Compound	Symmetry	Case	Method	Volume [Å³/atom]
wolframite-type nickel(II) molybdate	P2/c, no. 13	-2% biaxial strain in the (001) plane	GGA-PBEsol	10.0